{"compound": "(100)-oriented orthorhombic ordered Hf0.5Ti0.5Si surface", "space_group": "Pmn21", "system": "5.5 Å thick film", "method": "PBEsol", "average distance from each atom to its closest neighbor [Å]": 2.476, "separation of the film's two opposite outermost atomic planes [Å]": 3.922, "smallest interatomic separation [Å]": 2.383}